First-principles data

Task: estimate the DFT-HSE06 result for the (110) facet of Hf2Au3Cu (P4mm, #99) (thickness t = 7.4 Å).
Answer: WF 4.46 eV

Task: estimate the SevenNet-l3i5 (machine-learned potential) result for Co2Sn3 (P63/mmc, #194).
Answer: Voigt–Reuss–Hill shear modulus 30.97 GPa, Young's modulus E in the Hill approximation 84.53 GPa, elastic modulus C11 141.9 GPa, elastic modulus C12 89.77 GPa, elastic modulus C13 84.39 GPa and elastic modulus C33 135.9 GPa

Q: What does HSE06+D3(BJ) give for Bi substituting for Te in 1T-NbTe2 (P-3m1) (12.5% Bi)?
A: The N(E) within ~0.4 eV of EF is 0.539 states/eV per atom.

Task: estimate the DFT-r2SCAN result for the (10-10) facet of ScAg2InO4 (P-3m1, #164) (thickness t = 14.0 Å).
Answer: E_vac − E_CBM 4.46 eV

Q: What does r²SCAN+SOC give for a neutral zirconium vacancy (site 1 of 3) in Zr3Ta3Al2C4 (P3m1, #156) (supercell size: 36 atoms)?
A: The N(E) within ~0.4 eV of EF is 0.306 states/eV per atom.

Q: What does DFT-r2SCAN give for the (11-20) surface of HfTaVC2 (R3m) (4.7 Å film)?
A: The N(E) within ~0.2 eV of EF is 0.537 states/eV per atom.

Q: What does HSE12s give for the (100) surface of LaTiGe (P4/nmm) (4.1 Å film) (remark: doubtful: it includes the strain energy of another functional's geometry)?
A: The surface energy σ is 1.16 J/m2.

Task: estimate the DFT-HSE06 result for the (11-20) facet of Ti2NAs (R3m, #160) (thickness t = 6.3 Å).
Answer: WF 4.16 eV

Q: What does r²SCAN+rVV10 give for the (100) surface of CoNi2Si6 (C2/m) (7.6 Å film) (remark: doubtful: it includes the strain energy of another functional's geometry)?
A: The surface energy σ is 1.79 J/m2.

Task: estimate the HSE03 result for ordered Hf0.6Ti0.4C (Immm, #71).
Answer: N(E) within ~0.4 eV of EF 0.112 states/eV per atom

Q: What does LAK give for the (110) facet of K2LiInAs2 (Cmce, #64) (thickness t = 9.9 Å)?
A: The E_vac − E_CBM is 2.52 eV.

Task: estimate the DFT-r2SCAN result for the (10-10) facet of Mg2Pd3Sb (P-3m1, #164) (thickness t = 7.8 Å).
Answer: surface energy σ 1.06 J/m2